Formula & Space group & Case & observed & Functional & Remark & Theoretical electronic band gap [eV] \\
\hline
LaYSb2 & P4/mmm & - & - & vdW-DF-cx & - & 0.0 \\
Bi4Se3Te3 & - & two-dimensional (2D) nanosheet, at the lattice parameters of Bi4S3Te3 & - & GLLB-SC & - & 1.9 \\
Bi2Sn2Ni3 & #12 & - & - & WC & - & 0.0 \\
ZnHgBa2O4 & #123 & ε_biax = +2% in the (001) plane & - & PBE+D3 & doubtful: the gap is so narrow that the bands may be crossed or inverted & 0.0 \\
AlGa4InN6 & #8 & under uniaxial strain of +2% in the [100] direction, other dimensions fixed & - & DFT-PBEsol & - & 1.6 \\
AlBNP & #187 & (0001) plane strained biaxially by +2%, remaining dimensions unchanged & - & HSE06@PBE & - & 0.5 \\
BeCd2S2Se & P3m1 & - & - & DFT-PBEsol & - & 0.8 \\
RhMgAs2 & #160 & - & - & DFT-PBE & - & 0.0 \\
TiHfSn2O6 & #123 & - & - & hybrid DFT (HSE06) & - & 2.2 \\
Ge4S2SeTe & Pm & +1% biaxial strain in the (001) plane & - & HSE06@PBE & - & 1.2 \\
Cr2CN & #187 & - & - & DFT (LDA) & - & 0.0 \\
ScHf & #65 & - & - & PBE+rVV10L & - & 0.0 \\
MoCrO6 & #6 & at the lattice parameters of WMoO6 & - & rVV10 & doubtful & 0.7 \\
BaAg2SnS4 & I222 & +0.5% biaxial strain in the (001) plane & unstrained BaAg2SnS4 (orthorhombic, I222): band gap 1.88 eV (single crystal) & WC & - & 0.5 \\
2H-SiC & P63mc & started as wurtzite & band gap 3.3 eV (2H, 298 K, indirect, approximate) & HSE06+D3(BJ) & - & 3.2 \\
V3MnLi2O8 & #166 & pressure: 2 GPa & - & AM05 & - & 0.0 \\